Computed values

C₁₂H₉ClN₄Pt (C2/c, monoclinic)
functional: r2SCAN+SOC
valence spin splitting: 0.00 meV
valence spin splitting coefficient α: 0.00 eV Å
conduction spin splitting: 0.00 meV
conduction spin splitting coefficient α: 0.00 eV Å

BaMn2Se3 (Cmcm)
functional: r2SCAN+rVV10
mean Bader charge (Ba): 1.45 e
mean Bader charge (Mn): 1.10 e
mean Bader charge (Se): -1.22 e